{"compound": "orthorhombic Mn₅Y₂B₄", "space_group": "Fmmm, #69", "method": "r2SCAN", "formation energy [eV/atom]": -0.32}
{"compound": "orthorhombic CaO", "space_group": "Cmcm, #63", "method": "r2SCAN", "formation energy [eV/atom]": -3.12, "experimental value": "CaO (cubic, Fm-3m): formation enthalpy = -635.1 kJ/mol (298 K)"}
{"compound": "monoclinic Y₂CaTe₂Se₂", "space_group": "P2/m, #10", "method": "r2SCAN+rVV10", "formation energy [eV/atom]": -1.97}
{"compound": "hexagonal ScLa₃P₅", "space_group": "P6₃/mcm, #193", "method": "r2SCAN", "formation energy [eV/atom]": -1.44}
{"compound": "FePt2Sn4", "space_group": "R-3m", "method": "r2SCAN", "formation energy [eV/atom]": -0.33}
{"compound": "orthorhombic Bi₃In", "space_group": "C222, #21", "method": "r2SCAN+rVV10", "formation energy [eV/atom]": 0.05}
{"compound": "kieserite-type MnSeO₄·H₂O", "method": "r2SCAN+U", "formation energy [eV/atom]": -1.25}
{"compound": "tetragonal NiEuGe₃", "space_group": "I4mm, #107", "method": "r2SCAN", "formation energy [eV/atom]": -0.53}
{"compound": "trigonal CePbTeO₆", "space_group": "P3̄1c, #163", "method": "r2SCAN", "formation energy [eV/atom]": -1.94}
{"compound": "tetragonal V₆CN₂", "space_group": "P4₂/mnm, #136", "method": "r2SCAN", "formation energy [eV/atom]": -0.84}
{"compound": "triclinic ordered SrHf₀.₂₅Zr₀.₇₅O₃", "space_group": "P1̄, #2", "method": "r2SCAN", "formation energy [eV/atom]": -3.61}
{"compound": "Rb2PbSn2Se4", "space_group": "C2/m", "method": "r2SCAN+rVV10", "formation energy [eV/atom]": -0.85}
{"compound": "MnSnS4", "space_group": "P2/m", "method": "r2SCAN+rVV10", "formation energy [eV/atom]": -0.61}
{"compound": "hexagonal CoHf₆Ge₂", "space_group": "P6̄2m, #189", "method": "r2SCAN", "formation energy [eV/atom]": -0.52}
{"compound": "tetragonal Bi₅YLa₄", "space_group": "I4/m, #87", "method": "r2SCAN+rVV10", "formation energy [eV/atom]": -1.26}
{"compound": "rhombohedral HgAg₃Na₃Cl₈", "space_group": "R3̄m, #166", "method": "r2SCAN", "formation energy [eV/atom]": -1.24}